{"formula": "C_O + H near the interface of amorphous HfO2 on amorphous InGa3Zn2O8", "case": "6.8 Å from interface 2 on the amorphous InGa3Zn2O8 side", "xc": "HSE", "remark": "one site in one model; one charge is only metastable; the glass itself may hold the carrier; includes a wider rearrangement of the stack; this method missed its lab check", "ε(+1/0) − E_VBM, a-InGa3Zn2O8 [eV]": 3.46}